optB86b-vdW run on CrTiC2(11-20) surface [R-3m], 7.3 Å slab (remark: doubtful) finished: density of states within about 0.2 eV of the Fermi energy = 0.579 states/eV per atom
DFT (PBE) run on GeO2, (100) film, about 11 Å thick, with Te for the outermost O finished: density of states within about 0.2 eV of the Fermi energy = 0.216 states/eV per atom
PBE+D3(BJ) run on HgSiCSe [R3m], sheet, 2 layers finished: density of states within about 0.2 eV of the Fermi energy = 0.350 states/eV per atom
DFT (PBEsol) run on TiSb2 [I4/mcm], (101) surface, 4.3 Å film finished: density of states within about 0.2 eV of the Fermi energy = 0.944 states/eV per atom
DFT (PBEsol) run on NiAs-type IrSn [P63/mmc] finished: density of states within about 0.2 eV of the Fermi energy = 0.390 states/eV per atom, ⟨vF⟩ = 7.810 10⁵ m/s
WC run on NbTiO4 [I-4m2] finished: density of states within about 0.2 eV of the Fermi energy = 0.580 states/eV per atom, near-EF spin polarization = 52.22 %, largest local magnetic moment (spin contribution) = 0.289 μ_B
DFT-LDA run on LuS (lutetium monosulfide), (001)-cut slab, ca. 11 Å thick, outermost lutetium exchanged for zirconium finished: density of states within about 0.2 eV of the Fermi energy = 0.540 states/eV per atom
DFT (PBE) run on PdCoFe2(110) surface [P4/mmm], 3.9 Å slab finished: density of states within about 0.2 eV of the Fermi energy = 0.907 states/eV per atom, near-EF spin polarization = -61.89 %
DFT (PBE) run on NiPtGeSi(100) surface [Pmn2_1], 3.6 Å slab finished: density of states within about 0.2 eV of the Fermi energy = 0.592 states/eV per atom
rev-vdW-DF2 run on SnFe3(110) surface [Fm-3m], 8.4 Å slab finished: density of states within about 0.2 eV of the Fermi energy = 0.948 states/eV per atom, near-EF spin polarization = -45.04 %, largest local magnetic moment (spin contribution) = 2.566 μ_B
vdW-DF-cx run on delta′-NbN [P63/mmc], (11-20) surface, 4.5 Å film finished: density of states within about 0.2 eV of the Fermi energy = 0.785 states/eV per atom
DFT (PBE) run on TiMnAsSb(11-20) surface [P3m1], 5.6 Å slab finished: density of states within about 0.2 eV of the Fermi energy = 0.725 states/eV per atom, near-EF spin polarization = 22.91 %, largest local magnetic moment (spin contribution) = 3.408 μ_B
DFT (PBE) run on fcc copper(001) surface, 10.7 Å slab (remark: doubtful) finished: density of states within about 0.2 eV of the Fermi energy = 0.333 states/eV per atom
DFT (r2SCAN) run on ZrTiCrN3(010) surface [Imm2], 4.4 Å slab finished: density of states within about 0.2 eV of the Fermi energy = 0.312 states/eV per atom, near-EF spin polarization = -40.69 %, largest local magnetic moment (spin contribution) = 3.130 μ_B
DFT (PBEsol) run on ordered Zr0.5Ti0.5N(110) surface [P4/mmm], 6.7 Å slab finished: density of states within about 0.2 eV of the Fermi energy = 0.436 states/eV per atom
optB88-vdW run on ordered W0.5Mo0.5(010) surface [Cmmm], 9.0 Å slab finished: density of states within about 0.2 eV of the Fermi energy = 0.910 states/eV per atom
DFT (r2SCAN) run on CuIrBeLi(110) surface [F-43m], 5.9 Å slab finished: density of states within about 0.2 eV of the Fermi energy = 0.396 states/eV per atom
DFT (PBE) run on TaC (tantalum(IV) carbide), (110)-cut slab, ca. 10 Å thick, outermost tantalum exchanged for zirconium finished: density of states within about 0.2 eV of the Fermi energy = 0.342 states/eV per atom
DFT (r2SCAN) run on Sr2MnO4, (001) film, about 12 Å thick, with Pb for the outermost Sr finished: density of states within about 0.2 eV of the Fermi energy = 0.088 states/eV per atom, near-EF spin polarization = 85.11 %, largest local magnetic moment (spin contribution) = 2.817 μ_B
DFT (PBEsol) run on PdNi [R-3m], (10-10) surface, 3.8 Å film finished: density of states within about 0.2 eV of the Fermi energy = 1.770 states/eV per atom, near-EF spin polarization = -69.01 %, largest local magnetic moment (spin contribution) = 0.908 μ_B
DFT (PBE) run on ordered Hf0.5Zr0.5S1.5Te0.5 [Cm], free-standing 2D crystal, 2-layer-thick film (remark: doubtful) finished: density of states within about 0.2 eV of the Fermi energy = 0.110 states/eV per atom
DFT (PBEsol) run on ThCoSi3 [I4mm], (100) surface, 12.4 Å film finished: density of states within about 0.2 eV of the Fermi energy = 0.412 states/eV per atom
DFT-LDA run on MoTiN2(10-10) surface [P-3m1], 9.8 Å slab finished: density of states within about 0.2 eV of the Fermi energy = 0.446 states/eV per atom
DFT (r2SCAN) run on Mo3W2Nb(100) surface [C2/m], 4.7 Å slab finished: density of states within about 0.2 eV of the Fermi energy = 1.181 states/eV per atom
DFT (PBE) run on ordered PdGe0.5Si0.5 [Pmn2_1] finished: density of states within about 0.2 eV of the Fermi energy = 0.252 states/eV per atom
DFT (PBEsol) run on CoPdGeSi [P21] finished: density of states within about 0.2 eV of the Fermi energy = 0.496 states/eV per atom
DFT (r2SCAN) run on PtRu(11-20) surface [P-6m2], 8.2 Å slab finished: density of states within about 0.2 eV of the Fermi energy = 1.347 states/eV per atom
r²SCAN+rVV10 run on L10 NiFe [P4/mmm] finished: density of states within about 0.2 eV of the Fermi energy = 0.595 states/eV per atom, ⟨vF⟩ = 5.347 10⁵ m/s, near-EF spin polarization = -56.20 %, largest local magnetic moment (spin contribution) = 2.963 μ_B [experiment: Fe0.5Ni0.5 (alloy, Fm-3m): ordered moment 2.54 μB (single crystal, for Fe, 300 K, disordered, neutron scattering)]
DFT (PBE) run on LaAlGe (lanthanum aluminum germanide) [I4_1md], (110)-oriented surface, 6.0 Å slab finished: density of states within about 0.2 eV of the Fermi energy = 0.370 states/eV per atom
DFT-LDA run on ZrN (zirconium(III) nitride), (10-10)-cut slab, ca. 8 Å thick, outermost zirconium exchanged for hafnium finished: density of states within about 0.2 eV of the Fermi energy = 0.388 states/eV per atom
DFT (PBE) run on L21 AlRu2Nb(110) surface, 4.4 Å slab finished: density of states within about 0.2 eV of the Fermi energy = 0.836 states/eV per atom
DFT (PBEsol) run on NbTiGeSi3(100) surface [C2], 8.4 Å slab finished: density of states within about 0.2 eV of the Fermi energy = 0.568 states/eV per atom